Relaxed structures from a DFT study of interstitial C near the interface of amorphous Al2O3 on amorphous InGaZn4O7

They can include metastable forms and reference structures, such as a clean host or a free molecule. Learned potentials proposed many of the starting structures, and made any amorphous part.

A periodic cell (Al52CGa11In11O155Zn44, charge +2), relaxed in r2SCAN:
274
Lattice="11 0 0 0 11 0 0 0 25.5228" pbc="T T T"
Zn 2.473 6.859 0.13
O 5.355 3.711 0.197
Zn 3.435 4.324 0.2
O 8.649 7.801 0.236
Zn 5.193 8.63 0.351
Ga 6.648 0.499 0.543
Al 10.796 4.699 0.465
Zn 10.578 7.902 0.635
O 7.034 9.726 0.559
Zn 0.634 0.473 0.692
In 7.595 5.836 0.69
O 3.312 8.773 0.739
O 6.043 7.191 1.435
Zn 8.649 2.284 1.501
O 3.008 5.666 1.467
O 3.954 1.852 1.672
O 10.45 1.501 1.867
O 7.741 3.954 2.103
O 0.077 4.445 2.148
O 6.873 1.337 2.151
O 0.811 7.657 2.203
In 7.759 8.452 2.158
In 5.687 3.171 2.327
Zn 4.496 6.545 2.433
Zn 1.421 5.824 2.649
O 8.685 6.558 2.567
Zn 2.364 8.905 2.56
O 1.629 10.753 2.556
Ga 3.026 0.949 2.998
O 9.503 9.384 3.035
Zn 10.723 10.905 3.074
Zn 0.359 2.771 3.185
O 4.845 4.873 3.345
O 3.73 7.923 3.619
In 8.868 4.813 3.717
Zn 10.459 7.715 3.675
O 6.883 9.566 3.655
O 2.161 2.386 3.827
O 4.313 10.949 3.816
Zn 6.242 0.597 3.869
O 5.447 2.486 4.393
O 1.956 5.474 4.495
Zn 5.205 8.938 4.471
O 10.173 3.359 4.682
In 3.394 3.822 4.711
Ga 8.547 9.989 4.655
O 10.246 0.136 4.934
Zn 5.683 5.744 4.883
O 0.867 8.381 4.969
O 9.921 6.269 5.074
Zn 2.564 7.337 5.118
O 7.51 5.015 5.336
O 7.61 0.434 5.366
O 6.306 7.388 5.582
Zn 0.835 10.245 5.624
Zn 4.232 0.519 5.691
In 0.363 4.807 5.758
O 8.89 8.6 5.792
Zn 9.393 1.582 5.964
Ga 8.069 6.854 5.965
O 4.624 4.633 6.128
O 2.402 0.21 6.229
In 6.407 3.217 6.215
O 5.014 9.763 6.219
O 1.834 3.568 6.651
In 10.666 7.869 6.733
O 3.265 7.724 6.861
Zn 6.587 10.815 6.94
O 5.344 1.455 7.017
Zn 1.542 1.655 7.073
O 8.179 2.47 7.159
Zn 5.371 8.167 7.281
Zn 2.886 9.585 7.439
O 0.583 6.105 7.466
O 0.724 9.467 7.523
O 10.711 1.479 7.604
O 8.765 6.921 7.757
Zn 4.672 5.113 8.008
O 6.229 4.022 8.239
Zn 2.345 6.79 8.242
O 6.732 9.582 8.414
Ga 1.967 3.851 8.518
O 5.603 6.744 8.543
Zn 4.243 1.205 8.59
Zn 9.729 2.863 8.566
Zn 0.042 10.861 8.684
Zn 7.024 2.363 8.822
O 2.571 2.138 8.894
Zn 7.279 5.605 8.902
O 3.856 10.321 8.948
Zn 10.243 5.699 8.991
O 3.105 5.128 9.143
In 8.325 8.523 9.223
O 8.784 4.461 9.335
O 0.392 3.982 9.423
O 9.517 10.15 9.708
O 5.709 1.389 9.926
O 2.35 7.75 9.85
O 8.585 2.04 10.082
Zn 5.679 10.23 10.073
O 10.423 7.167 10.233
O 1.163 10.983 10.278
O 7.513 7.053 10.442
Zn 5.502 7.28 10.394
In 2.838 9.618 10.708
Ga 8.559 0.375 10.837
In 2.152 1.71 10.976
Ga 1.064 7.281 11.045
Ga 8.435 3.682 11.111
Zn 3.458 5.113 11.21
O 4.757 8.842 11.244
O 6.609 3.911 11.316
O 7.198 10.297 11.3
Ga 5.418 2.482 11.367
Zn 0.423 4.4 11.382
Zn 10.785 10.003 11.436
O 3.719 3.197 11.542
Zn 8.982 6.939 11.734
O 3.498 0.334 11.796
O 9.619 4.954 11.816
O 4.926 6.133 11.932
O 1.698 5.783 12.028
O 1.187 8.818 12.05
O 9.75 0.418 12.225
O 0.732 2.665 12.153
O 9.4 8.631 12.642
Zn 6.466 5.309 12.734
O 8.459 2.663 12.857
Zn 4.726 7.834 12.962
Zn 7.743 9.558 12.997
O 5.654 1.617 13.092
Ga 10.187 1.999 13.127
Al 4.136 0.545 13.394
O 7.993 6.212 13.591
Zn 0.002 8.582 13.694
Zn 9.671 5.287 13.771
O 3.002 7.537 13.846
Zn 4.296 3.288 13.972
Al 2.006 6.079 13.976
Ga 7.106 2.433 14.07
Zn 1.592 2.688 14.125
O 6.317 8.287 14.09
O 2.722 4.445 14.209
O 0.229 6.661 14.21
O 3.22 1.67 14.292
O 10.528 3.725 14.344
O 6.167 4.073 14.296
O 4.223 9.982 14.279
O 0.224 1.263 14.404
O 7.201 10.604 14.564
O 1.232 9.631 14.827
Al 7.561 7.298 14.933
Al 2.854 8.937 14.887
Al 5.77 9.742 15.203
Al 0.367 0.011 15.537
O 7.799 1.88 15.704
O 9.01 7.839 15.794
Al 8.133 0.176 15.907
O 9.716 10.42 15.915
Al 5.881 4.744 16.019
O 4.383 5.723 15.987
O 1.858 6.034 15.982
Al 0.208 6.687 16.026
O 4.56 3.259 16.122
Al 10.743 3.761 16.06
Al 2.98 4.449 16.117
O 1.488 3.284 16.242
O 6.916 6.328 16.261
O 5.306 0.146 16.485
O 10.079 5.414 16.514
O 3.187 8.45 16.542
O 6.311 8.883 16.664
O 7.354 4.111 16.95
Al 9.712 8.959 16.912
Al 4.778 1.755 17.018
O 0.303 8.174 17.023
O 0.864 0.551 17.058
O 9.844 2.841 17.186
Al 3.494 6.545 17.341
Al 8.46 5.426 17.374
Al 1.581 2.018 17.503
Al 7.947 2.501 17.471
O 7.737 0.011 17.66
Al 1.89 8.668 17.736
Al 6.444 7.502 17.79
O 3.243 1.513 17.906
O 3.102 4.756 17.911
Al 6.072 10.246 17.905
O 6.117 2.262 18.133
O 4.991 6.694 18.417
O 7.86 6.682 18.545
O 2.387 7.237 18.567
O 9.43 9.352 18.632
O 2.068 10.008 18.817
O 1.057 2.966 18.908
O 8.782 1.898 19.048
Al 10.159 3.096 19.031
O 9.117 4.578 18.974
O 6.131 8.862 19.084
O 4.999 0.063 19.241
Al 8.933 0.123 19.175
Al 3.234 0.281 19.192
Al 2.466 4.218 19.435
Al 5.633 3.094 19.579
O 6.334 4.709 19.799
O 1.104 5.378 19.964
Al 8.062 5.547 19.988
Al 5.117 5.967 20.015
Al 9.837 8.272 19.968
O 3.864 3.108 20.085
O 0.584 8.344 20.19
O 10.614 0.264 20.274
Al 2.003 7.009 20.269
Al 1.061 10.104 20.407
Al 5.118 8.643 20.523
O 7.735 10.911 20.491
O 3.526 5.592 20.604
Al 6.059 0.348 20.69
O 9.218 6.732 20.73
O 2.41 0.342 20.767
O 10.48 3.127 20.934
O 3.367 8.354 20.881
O 5.881 2.068 21.027
O 5.902 7.117 21.173
Al 0.486 4.524 21.321
O 9.266 9.106 21.442
Al 10.731 1.501 21.609
O 5.358 10.005 21.606
Al 4.301 2.614 21.776
O 7.803 4.679 21.784
O 2.025 3.914 22.042
O 1.86 6.741 22.094
Al 8.418 10.531 22.113
Al 9.174 7.526 22.297
O 0.914 10.099 22.415
O 9.233 1.179 22.526
Al 3.225 5.377 22.473
Al 2.354 0.331 22.552
C 8.141 3.959 22.706
O 10.72 5.279 22.739
Al 3.027 8.115 22.65
O 3.949 1.196 22.759
O 1.083 1.649 22.827
O 4.585 4.076 22.781
O 6.883 0.257 23.017
O 4.217 6.854 23.122
Al 5.988 7.147 23.102
O 7.739 7.591 23.195
O 7.165 3.205 23.322
Al 5.143 10.553 23.337
O 10.539 7.738 23.352
O 3.356 9.833 23.394
Al 7.901 1.535 23.621
Al 0.857 6.514 23.618
Al 10.735 9.471 23.604
Al 1.644 3.213 23.677
Al 9.788 4.232 23.765
O 8.993 9.919 23.802
O 5.865 8.838 24.03
Al 5.759 4.197 24.092
O 2.308 5.212 24.109
O 1.971 7.965 24.171
O 6.399 5.785 24.299
Al 7.758 8.842 24.563
O 0.138 3.475 24.66
O 2.861 2.765 24.832
O 5.105 0.443 25.031
Al 2.317 9.553 24.971
O 2.321 0.293 25.314
O 8.042 1.505 25.325
O 9.131 4.731 25.321
O 0.402 9.66 25.282
O 0.387 6.242 25.411
Al 3.674 1.395 25.507

A periodic cell (Al52CGa11In11O155Zn44, charge +1, net moment 1 μB), relaxed in r2SCAN:
274
Lattice="11 0 0 0 11 0 0 0 25.5228" pbc="T T T"
O 5.437 3.758 0.121
O 8.617 7.694 0.207
Zn 0.607 1.226 0.411
Al 10.761 4.512 0.415
Zn 5.121 8.572 0.449
Ga 6.639 0.447 0.549
Zn 2.239 7.018 0.505
Zn 10.548 7.835 0.576
O 7.016 9.674 0.597
In 7.651 5.772 0.72
O 3.241 8.853 0.795
O 3 5.537 1.401
O 3.782 1.972 1.537
Zn 8.59 2.278 1.533
O 6.038 7.141 1.458
O 10.389 1.531 1.9
O 6.774 1.362 2.126
O 7.717 3.973 2.077
O 0.914 7.566 2.118
O 10.868 4.451 2.193
In 7.753 8.406 2.178
In 5.637 3.2 2.28
Zn 4.45 6.486 2.398
Zn 1.399 5.634 2.634
O 8.725 6.557 2.569
O 1.664 10.749 2.646
Zn 2.381 8.954 2.684
Zn 10.742 10.855 2.886
Ga 3.008 0.997 2.955
O 9.539 9.326 2.99
Zn 0.316 2.747 3.232
O 4.842 4.867 3.349
Zn 10.519 7.672 3.584
O 3.783 7.904 3.61
O 4.341 0.006 3.73
In 8.932 4.791 3.683
O 6.933 9.588 3.653
O 2.151 2.423 3.814
Zn 6.275 0.613 3.867
O 5.429 2.499 4.388
Zn 5.253 8.94 4.447
O 1.958 5.467 4.493
Ga 8.625 10.014 4.628
In 3.413 3.819 4.735
O 10.274 0.155 4.825
O 10.173 3.341 4.753
Zn 5.723 5.759 4.849
O 0.937 8.416 4.861
O 9.958 6.311 5.061
Zn 2.603 7.307 5.098
O 7.654 0.457 5.341
O 7.55 5.026 5.295
Zn 0.895 10.308 5.494
Zn 4.271 0.578 5.618
O 6.344 7.406 5.561
In 0.374 4.811 5.789
O 8.911 8.65 5.83
Zn 9.426 1.613 5.907
Ga 8.117 6.868 5.922
O 4.663 4.674 6.123
O 2.446 0.26 6.188
In 6.438 3.247 6.195
O 5.027 9.799 6.18
In 10.741 7.915 6.63
O 1.888 3.593 6.668
O 3.287 7.749 6.842
Zn 6.615 10.842 6.903
O 5.373 1.48 7.006
Zn 1.559 1.682 7.047
O 8.191 2.463 7.157
Zn 5.38 8.183 7.237
O 0.766 9.522 7.441
Zn 2.922 9.635 7.378
O 0.611 6.167 7.463
O 10.731 1.506 7.582
O 8.75 6.889 7.737
Zn 4.696 5.142 7.997
O 6.255 4.049 8.238
Zn 2.376 6.828 8.239
O 6.749 9.634 8.409
Zn 9.724 2.89 8.526
Ga 1.999 3.875 8.529
O 5.611 6.786 8.535
Zn 4.256 1.219 8.555
Zn 0.052 10.87 8.634
Zn 7.024 2.366 8.797
Zn 7.31 5.643 8.845
O 2.603 2.165 8.921
O 3.877 10.339 8.934
Zn 10.26 5.738 8.951
In 8.355 8.53 9.114
O 3.137 5.156 9.161
O 8.806 4.488 9.328
O 0.417 4.022 9.423
O 9.518 10.166 9.694
O 5.706 1.412 9.925
O 2.372 7.775 9.86
O 8.594 2.067 10.085
Zn 5.713 10.253 10.065
O 1.178 -0.001 10.243
O 10.434 7.196 10.229
O 7.531 7.116 10.415
Zn 5.528 7.32 10.385
In 2.861 9.651 10.687
Ga 8.568 0.395 10.826
In 2.162 1.728 10.97
Ga 1.071 7.316 11.037
Ga 8.446 3.715 11.085
Zn 3.48 5.141 11.196
O 6.627 3.918 11.345
O 4.774 8.878 11.252
Ga 5.446 2.482 11.377
Zn 0.414 4.435 11.366
Zn 10.796 10.016 11.372
O 7.169 10.412 11.369
O 3.757 3.224 11.605
Zn 8.986 7.012 11.702
O 3.469 0.348 11.849
O 9.609 4.996 11.806
O 4.937 6.173 11.937
O 1.7 5.822 12.032
O 0.741 2.691 12.148
O 1.188 8.853 12.051
O 9.786 0.435 12.201
Zn 6.479 5.338 12.726
O 9.384 8.683 12.662
O 8.483 2.693 12.904
Zn 4.719 7.871 12.962
Zn 7.725 9.609 13.024
O 5.659 1.63 13.133
Ga 10.198 2 13.105
Al 4.11 0.594 13.443
O 7.977 6.271 13.597
Zn 9.651 5.354 13.738
Zn 0.006 8.684 13.684
Zn 4.31 3.341 13.883
Al 1.994 6.144 13.933
O 2.996 7.608 13.87
Ga 7.118 2.449 14.101
Zn 1.585 2.769 14.083
O 6.279 8.345 14.119
O 2.775 4.533 14.17
O 0.217 6.753 14.191
O 3.207 1.762 14.302
O 10.608 3.852 14.304
O 6.184 4.1 14.299
O 4.19 10.058 14.385
O 0.194 1.343 14.454
O 7.216 10.601 14.66
Al 7.529 7.348 14.937
O 1.22 9.692 14.901
Al 2.839 8.973 14.952
Al 5.747 9.787 15.266
Al 0.395 0.111 15.606
O 7.802 1.882 15.764
O 8.92 7.992 15.807
O 1.843 6.075 15.95
Al 8.113 0.177 16.018
Al 10.781 3.891 16.014
Al 3.027 4.535 16.035
Al 5.898 4.793 16.011
O 4.405 5.802 15.971
Al 0.207 6.735 15.989
O 9.759 10.539 16.08
O 4.62 3.328 16.166
O 1.525 3.405 16.181
O 6.916 6.376 16.271
O 10.057 5.511 16.517
O 5.313 0.248 16.595
O 3.137 8.42 16.616
O 6.107 8.883 16.738
O 7.369 4.153 16.938
Al 9.703 9.001 16.952
O 1.018 0.708 17.069
Al 4.872 1.883 17.145
O 9.901 2.976 17.142
O 0.263 8.163 17.05
Al 3.54 6.594 17.35
Al 8.027 2.588 17.442
Al 8.461 5.448 17.435
Al 1.676 2.212 17.456
O 3.115 4.796 17.84
Al 6.44 7.505 17.838
Al 1.827 8.579 17.797
O 7.697 10.895 17.752
O 3.29 1.711 18.013
Al 5.993 10.236 18.003
O 6.223 2.318 18.278
O 4.999 6.653 18.469
O 7.779 6.609 18.596
O 2.353 7.146 18.642
O 9.505 9.401 18.683
O 1.923 9.987 18.785
O 8.942 1.815 18.867
O 1.109 3.16 18.854
Al 3.041 0.286 19.028
Al 10.206 3.113 18.994
O 9.118 4.545 19.016
Al 9.028 0.105 19.143
O 6.179 8.847 19.158
Al 2.283 4.541 19.291
O 4.722 10.882 19.258
Al 6.061 3.024 19.88
Al 5.191 5.891 20.05
O 6.496 4.703 20.081
O 1.002 5.42 20.142
Al 8.205 5.585 20.133
Al 9.932 8.453 20.08
O 10.668 0.226 20.277
O 0.658 8.376 20.254
Al 1.928 7.082 20.376
O 3.597 5.295 20.518
O 9.34 6.925 20.488
Al 1.104 10.102 20.468
Al 5.119 8.618 20.554
O 7.861 10.996 20.626
O 4.61 2.389 20.67
O 2.479 0.293 20.77
C 6.929 0.956 20.78
O 7.351 2.143 20.83
O 10.532 2.983 20.845
Al 4.96 0.535 20.94
O 3.342 8.255 20.947
O 5.857 7.09 21.196
Al 0.582 4.271 21.395
O 9.425 9.152 21.622
Al 10.705 1.412 21.65
O 5.286 9.92 21.697
O 2.27 3.678 21.966
O 8.491 5.436 22.059
O 1.921 6.583 22.144
Al 9.061 7.207 22.22
Al 3.857 2.716 22.314
O 0.932 10.008 22.401
Al 8.429 10.428 22.356
Al 3.339 5.335 22.474
Al 2.321 0.208 22.63
O 4.102 0.953 22.599
O 9.289 1.073 22.633
O 1.089 1.608 22.822
O 4.787 4.142 22.818
Al 3.053 8.029 22.765
O 10.912 4.531 23.028
O 7.676 7.852 23.048
O 4.263 6.773 23.146
Al 6.025 7.136 23.109
O 6.928 0.208 23.169
O 10.518 7.404 23.23
Al 9.011 4.456 23.391
Al 5.186 10.405 23.449
O 7.571 3.289 23.459
Al 10.672 9.212 23.475
O 3.295 9.763 23.475
Al 7.962 1.584 23.688
Al 1.525 3.259 23.747
Al 0.928 6.328 23.719
Al 6.08 4.177 24.043
O 2.309 5.009 24.04
O 9.04 9.836 23.96
O 5.789 8.762 24.134
O 2.014 7.791 24.245
O 3.183 2.634 24.259
O 6.599 5.82 24.261
Al 7.743 8.806 24.613
Al 2.171 9.525 25.021
O 5.054 0.37 25.067
O 0.362 9.429 25.15
O 2.178 0.347 25.212
O 9.161 4.623 25.156
O 0.601 3.091 25.27
Al 3.628 1.366 25.418
O 8.073 1.403 25.392
O 0.388 6.086 25.44
Zn 3.554 4.348 25.496

A periodic cell (Al52CGa11In11O155Zn44, charge +1, net moment 1 μB), relaxed in r2SCAN:
274
Lattice="11 0 0 0 11 0 0 0 25.5228" pbc="T T T"
Al 3.609 1.372 0.049
Zn 3.543 4.391 0.101
O 8.552 7.772 0.145
O 5.498 3.925 0.174
Zn 0.565 1.379 0.315
Zn 2.179 6.986 0.326
Al 10.657 4.607 0.358
Zn 5.054 8.604 0.367
Ga 6.616 0.498 0.52
Zn 10.478 7.912 0.527
O 6.955 9.718 0.528
In 7.52 5.801 0.706
O 3.139 8.799 0.705
Zn 8.595 2.285 1.446
O 2.956 5.641 1.414
O 5.967 7.21 1.409
O 3.94 1.883 1.695
O 10.394 1.559 1.863
O 6.849 1.358 2.11
O 7.736 3.96 2.068
O 10.837 4.498 2.139
O 0.838 7.613 2.082
In 7.721 8.454 2.122
In 5.683 3.2 2.309
Zn 4.43 6.523 2.4
O 8.609 6.573 2.516
Zn 1.345 5.709 2.607
Zn 2.335 8.903 2.635
O 9.53 9.356 2.949
O 1.682 10.701 2.906
Zn 10.739 10.894 2.85
Ga 3.039 0.964 3.065
Zn 0.324 2.795 3.188
O 4.845 4.886 3.332
In 8.934 4.821 3.638
Zn 10.507 7.719 3.58
O 3.773 7.936 3.603
O 6.94 9.595 3.644
O 2.154 2.444 3.808
O 4.404 10.989 3.81
Zn 6.319 0.627 3.858
O 5.483 2.506 4.403
Zn 5.234 8.993 4.443
O 1.943 5.481 4.462
Ga 8.643 10.016 4.609
O 10.186 3.365 4.716
In 3.41 3.855 4.716
O 10.291 0.155 4.81
Zn 5.735 5.775 4.833
O 0.942 8.404 4.86
O 9.952 6.327 5.01
Zn 2.612 7.309 5.089
O 7.561 5.037 5.275
O 7.674 0.446 5.35
Zn 0.983 10.325 5.373
O 6.359 7.415 5.557
Zn 4.337 0.603 5.677
In 0.369 4.827 5.771
O 8.931 8.655 5.819
Zn 9.449 1.605 5.89
Ga 8.134 6.876 5.908
O 4.674 4.681 6.111
O 2.488 0.287 6.175
In 6.475 3.27 6.181
O 5.04 9.791 6.222
In 10.765 7.952 6.627
O 1.885 3.606 6.675
O 3.304 7.731 6.835
Zn 6.657 10.812 6.909
Zn 1.556 1.69 7.005
O 5.44 1.484 7.06
O 8.228 2.485 7.133
Zn 5.394 8.155 7.23
O 0.825 9.54 7.42
Zn 2.946 9.633 7.359
O 0.611 6.18 7.452
O 10.75 1.498 7.586
O 8.761 6.883 7.733
Zn 4.719 5.137 7.989
O 6.282 4.046 8.232
Zn 2.389 6.815 8.229
O 6.789 9.629 8.428
Zn 9.731 2.885 8.506
Ga 2.017 3.854 8.538
O 5.634 6.779 8.548
Zn 4.256 1.2 8.566
Zn 0.095 10.859 8.626
Zn 7.012 2.326 8.757
Zn 7.338 5.631 8.841
Zn 10.293 5.721 8.944
O 3.896 10.316 8.941
O 2.617 2.152 8.955
In 8.376 8.507 9.135
O 3.161 5.138 9.159
O 8.838 4.481 9.343
O 0.45 4.006 9.46
O 9.579 10.123 9.704
O 5.708 1.394 9.938
O 2.419 7.737 9.871
O 8.604 2.034 10.038
Zn 5.74 10.242 10.064
O 10.472 7.133 10.27
O 1.2 10.983 10.261
O 7.564 7.087 10.439
Zn 5.558 7.317 10.394
In 2.887 9.628 10.686
Ga 8.614 0.376 10.799
In 2.152 1.717 11.004
Ga 1.123 7.256 11.043
Ga 8.461 3.672 11.066
Zn 3.509 5.139 11.185
O 6.636 3.904 11.328
O 4.807 8.874 11.279
O 7.226 10.368 11.339
Ga 5.443 2.48 11.369
Zn 0.452 4.395 11.396
Zn 10.843 9.987 11.39
O 3.758 3.22 11.658
Zn 9.023 6.933 11.724
O 3.447 0.319 11.885
O 9.641 4.915 11.859
O 4.964 6.167 11.947
O 1.744 5.776 12.066
O 1.215 8.798 12.05
O 9.802 0.383 12.21
O 0.745 2.664 12.259
Zn 6.502 5.314 12.712
O 9.411 8.573 12.75
O 8.451 2.592 12.803
Zn 4.789 7.862 12.986
Zn 7.824 9.628 13.001
O 5.641 1.617 13.119
Ga 10.168 1.956 13.155
Al 4.141 0.539 13.456
O 8.007 6.182 13.625
Zn 0.077 8.509 13.672
Zn 9.676 5.225 13.793
Zn 4.267 3.305 13.892
O 3.053 7.529 13.887
Ga 7.109 2.447 14.026
Al 2.033 6.07 13.997
Zn 1.578 2.609 14.181
O 6.393 8.347 14.165
O 6.169 4.084 14.283
O 2.665 4.403 14.254
O 0.242 6.581 14.261
O 3.236 1.656 14.388
O 4.296 10.003 14.406
O 0.15 1.216 14.494
O 10.309 3.617 14.51
O 7.281 10.697 14.576
O 1.277 9.574 14.841
Al 7.617 7.279 14.948
Al 2.919 8.915 14.944
Al 5.907 9.787 15.259
Al 0.363 10.904 15.551
O 7.88 1.937 15.671
O 4.334 5.714 15.946
O 9.124 7.589 15.912
Al 8.193 0.221 15.959
Al 5.877 4.829 15.974
O 1.88 6.043 16.041
O 9.697 10.308 15.959
O 4.609 3.285 16.121
Al 2.97 4.423 16.113
Al 0.201 6.636 16.085
Al 10.646 3.603 16.197
O 6.747 6.47 16.235
O 1.423 3.207 16.262
O 5.497 0.224 16.572
O 3.234 8.43 16.608
O 10.207 5.297 16.746
O 6.692 9.08 16.766
O 7.449 4.243 16.879
Al 9.724 8.851 16.95
Al 4.861 1.823 17.031
O 0.896 0.432 17.071
O 0.349 8.163 17.083
Al 7.896 2.592 17.345
Al 3.463 6.514 17.324
Al 1.663 1.894 17.457
Al 8.55 5.462 17.541
O 9.779 2.785 17.557
O 7.952 0.406 17.813
Al 6.414 7.537 17.774
Al 1.939 8.672 17.814
O 3.335 1.464 17.851
O 3.117 4.724 17.894
Al 6.169 10.374 18.038
O 6.205 2.418 18.151
O 4.979 6.653 18.393
O 7.748 6.659 18.589
O 2.384 7.19 18.613
O 9.405 9.327 18.647
O 1.277 2.849 18.868
O 2.273 10.024 18.871
O 5.926 8.901 19.046
O 9.155 4.664 19.127
Al 10.696 3.696 19.158
O 5.132 0.238 19.348
Al 3.357 0.379 19.256
Al 9.018 10.981 19.265
Al 2.547 4.137 19.415
Al 5.682 3.118 19.678
O 8.412 2.155 19.806
O 0.938 5.064 19.825
O 6.383 4.725 19.987
Al 5.112 5.959 20.005
O 3.923 3.084 20.059
O 0.723 8.43 20.142
Al 10.002 8.432 20.052
O 10.607 0.317 20.164
Al 8.106 5.666 20.182
Al 2.033 7.005 20.318
Al 1.166 10.174 20.401
O 9.362 6.938 20.496
Al 5.001 8.657 20.54
O 7.734 10.823 20.506
O 3.468 5.581 20.555
C 8.365 2.897 20.685
O 2.4 0.478 20.767
Al 6.087 0.385 20.942
O 10.675 3.106 20.905
O 3.246 8.307 21.027
O 5.89 2.128 21.131
O 5.799 7.164 21.139
Al 0.672 4.557 21.516
Al 10.782 1.488 21.649
O 9.479 9.204 21.564
O 5.226 9.993 21.64
Al 4.199 2.68 21.841
O 2.245 3.725 22.036
O 1.562 6.289 21.958
O 8.264 5.601 22.059
Al 8.976 7.315 22.197
Al 8.4 10.491 22.196
O 0.87 10.167 22.307
O 9.219 1.176 22.452
Al 3.248 5.306 22.508
Al 2.317 0.38 22.576
O 3.956 1.162 22.721
O 4.711 4.127 22.777
Al 3.1 8.195 22.814
O 6.82 0.347 22.902
O 1.054 1.664 22.935
O 10.696 4.783 22.994
O 7.575 8.014 22.967
O 4.157 6.81 23.093
Al 5.947 7.22 23.063
O 10.395 7.52 23.235
O 7.508 3.384 23.438
Al 8.883 4.609 23.365
Al 10.613 9.32 23.381
Al 5.036 10.59 23.388
O 3.21 9.908 23.481
Al 7.892 1.671 23.558
Al 0.752 6.361 23.639
Al 1.636 3.272 23.806
O 8.957 9.976 23.85
Al 6 4.243 24.014
O 1.892 7.853 24.049
O 5.64 8.867 24.043
O 2.236 5.103 24.068
O 6.498 5.912 24.192
Al 7.705 8.904 24.553
O 3.055 2.761 24.727
O 5.036 0.444 25.05
Al 2.073 9.605 25.012
O 0.412 3.186 25.145
O 9.041 4.759 25.139
O 0.284 9.507 25.07
O 8.011 1.433 25.266
O 2.151 0.36 25.446
O 0.314 6.181 25.404
